{"compound": "beta-Si₃N₄", "system": "Au on the Si site, charge +1, spin 1, about C1 symmetry, nucleus: N with 2 Si at 1.74 to 1.75 Å and 1 Au at 2.04 Å, 2.98 Å from the atom with the most spin", "method": "HSE06", "PAW-sphere p spin population of the atom [electrons]": 0.100}
{"compound": "hexagonal La2O3", "space_group": "P-3m1", "system": "interstitial H next to interstitial H, charge -1, spin 1/2, about C2 symmetry, nucleus: O with 4 La at 2.35 to 2.47 Å and 1 H at 2.46 Å, 2.46 Å from the atom with the most spin, mean of 2 alike", "method": "HSE06", "remark": "this charge is never the stable one", "PAW-sphere p spin population of the atom [electrons]": 0.051}
{"compound": "HfO2", "space_group": "Pca21", "system": "F on O's site, charge 0, spin 1/2, on the O site with 3 Hf at a mean 2.10 Å, about C1 symmetry, nucleus: O with 3 Hf at 2.03 to 2.17 Å, 2.17 Å from the atom with the most spin", "method": "HSE06", "remark": "this charge is never the stable one; the electron may be partly the host's own", "PAW-sphere p spin population of the atom [electrons]": 0.021}
{"compound": "monoclinic Ga₂O₃", "system": "Fe on the Ga site, charge +1, spin 2, on the Ga site with 6 O at a mean 2.00 Å, about C1 symmetry, nucleus: O with 3 Ga at 1.86 to 2.04 Å and 1 Fe at 2.16 Å, 2.16 Å from the atom with the most spin", "method": "HSE06", "remark": "the ground state is unsure", "PAW-sphere p spin population of the atom [electrons]": 0.071}